According to PBEsol + Kubo-Greenwood, randomly distributed Ni vacancies in dinickel silicide (Ni2Si) (Pnma, #62) (Ni-site fraction 9%, overall site fraction 6.2/100, no phonons, direction-averaged) (remark: not checked against measurements) has a residual resistivity ρ0 of 57.0 μΩ cm and a concentration-normalised residual resistivity of the defects of 9.1 μΩ cm per % of sites. At the r2SCAN + Kubo-Greenwood on PBEsol geometries level, randomly placed Si atoms on W sites in WSi2 (I4/mmm) (12.2 per 100 lattice sites, or 37% of the W sites, atoms at rest, averaged over directions) (remark: not checked against measurements; the host has few or slow carriers, so it may be off severalfold; the lattice partly rebuilt itself on relaxing) shows a residual resistivity ρ0 of 186 μΩ cm and a concentration-normalised residual resistivity of the defects of 15 μΩ cm per % of sites. At the r2SCAN + Kubo-Greenwood on PBEsol geometries level, a random distribution of interstitial nitrogen in rhodium (Rh) (Fm-3m, #225) (defect-to-lattice-site ratio 2.9:100, frozen ions, orientationally averaged) (remark: not checked against measurements) shows a residual resistivity ρ0 of 6.9 μΩ cm and a concentration-normalised residual resistivity of the defects of 2.4 μΩ cm per % of sites. At the r2SCAN + Kubo-Greenwood on PBEsol geometries level, randomly placed N vacancies in TaN (Fm-3m) (12.0 per 100 lattice sites, or 24% of the N sites, atoms at rest, averaged over directions) (remark: not checked against measurements; the perfect host distorts too; part may come from the host's own distortion) shows a residual resistivity ρ0 of 162 μΩ cm and a concentration-normalised residual resistivity of the defects of 13 μΩ cm per % of sites. According to LDA + Kubo-Greenwood on PBEsol geometries, randomly distributed substitutional O on C sites in tantalum carbide (TaC) (Fm-3m, #225) (C-site fraction 12%, overall site fraction 5.8/100, no phonons, direction-averaged) (remark: not checked against measurements) has a residual resistivity ρ0 of 48.1 μΩ cm and a concentration-normalised residual resistivity of the defects of 8.3 μΩ cm per % of sites. At the r2SCAN + Kubo-Greenwood on PBEsol geometries level, randomly distributed Mo vacancies in dimolybdenum nitride (Mo2N) (I4_1/amd, #141) (Mo-site fraction 9%, overall site fraction 6.2/100, no phonons, direction-averaged) (remark: not checked against measurements; the perfect host distorts too; even the perfect host changes shape in PBEsol, so it may not keep this structure) shows a residual resistivity ρ0 of 144 μΩ cm and a concentration-normalised residual resistivity of the defects of 23 μΩ cm per % of sites. At the LDA + Kubo-Greenwood on PBEsol geometries level, a random distribution of interstitial nitrogen in cobalt monosilicide (CoSi) (P2_13, #198) (defect-to-lattice-site ratio 12.0:100, frozen ions, orientationally averaged) (remark: not checked against measurements; unreliable and perhaps mostly an artifact, as the method gives even the perfect crystal a sizable resistivity; the host has few or slow carriers, so it may be off severalfold; run without spin, though such a defect may be magnetic; not fully relaxed) shows a residual resistivity ρ0 of 337 μΩ cm and a concentration-normalised residual resistivity of the defects of 28 μΩ cm per % of sites. According to r2SCAN + Kubo-Greenwood on PBEsol geometries, randomly distributed Zr vacancies in zirconium trialuminide (Al3Zr) (I4/mmm, #139) (tetragonal D0_23, overall defect site fraction 12.0/100, or 48% on the zirconium sublattice, frozen lattice, mean over directions) (remark: not checked against measurements; a cell changed shape, which a film might not allow) has a residual resistivity ρ0 of 146 μΩ cm and a concentration-normalised residual resistivity of the defects of 12 μΩ cm per % of sites. At the r2SCAN + Kubo-Greenwood on PBEsol geometries level, randomly placed Al vacancies in CuAl2 (I4/mcm) (2.9 per 100 lattice sites, or 4% of the Al sites, atoms at rest, averaged over directions) (remark: not checked against measurements) shows a residual resistivity ρ0 of 14.0 μΩ cm and a concentration-normalised residual resistivity of the defects of 4.9 μΩ cm per % of sites. At the r2SCAN + Kubo-Greenwood on PBEsol geometries level, randomly placed Ru vacancies in Ru2Al3 (I4/mmm) (12.0 per 100 lattice sites, or 30% of the Ru sites, atoms at rest, averaged over directions) (remark: not checked against measurements) shows a residual resistivity ρ0 of 165 μΩ cm and a concentration-normalised residual resistivity of the defects of 14 μΩ cm per % of sites. At the LDA + Kubo-Greenwood on PBEsol geometries level, Ir80P20 (amorphous) (rapidly cooled from the melt, vibrations excluded) (remark: the same calculation in r2SCAN missed its lab check on glasses; a learned potential made the glass) shows a residual resistivity of 135 μΩ cm. At the PBEsol + Kubo-Greenwood level, amorphous Pd2Si (melt-quenched, atoms at rest) (remark: the same calculation in r2SCAN missed its lab check on glasses; a learned potential made the glass) shows a residual resistivity of 157 μΩ cm. At the LDA + Kubo-Greenwood on PBEsol geometries level, randomly distributed substitutional Al on Ti sites in titanium aluminide (TiAl) (P4/mmm, #123) (Ti-site fraction 24%, overall site fraction 11.8/100, no phonons, direction-averaged) (remark: not checked against measurements) shows a residual resistivity ρ0 of 112 μΩ cm and a concentration-normalised residual resistivity of the defects of 9.5 μΩ cm per % of sites. At the LDA + Kubo-Greenwood on PBEsol geometries level, randomly placed O atoms on C sites in TiC (Fm-3m) (2.9 per 100 lattice sites, or 6% of the C sites, atoms at rest, averaged over directions) (remark: not checked against measurements; over 15% unsure, as the sampled cells differ; the extrapolation to zero broadening is over 20% unsure; may be somewhat high, as the method gives the perfect crystal a resistivity too) shows a residual resistivity ρ0 of 40.5 μΩ cm and a concentration-normalised residual resistivity of the defects of 14 μΩ cm per % of sites. At the LDA + Kubo-Greenwood on PBEsol geometries level, antisite disorder in NiAl (Pm-3m) (long-range order parameter 0.91, where 1 is ordered and 0 random, atoms at rest, averaged over directions) (remark: not checked against measurements) shows a residual resistivity ρ0 of 15.2 μΩ cm. At the LDA + Kubo-Greenwood on PBEsol geometries level, a random distribution of interstitial oxygen in ruthenium aluminide (RuAl) (Pm-3m, #221) (defect-to-lattice-site ratio 6.1:100, frozen ions, orientationally averaged) (remark: not checked against measurements) shows a residual resistivity ρ0 of 43.4 μΩ cm and a concentration-normalised residual resistivity of the defects of 7.1 μΩ cm per % of sites.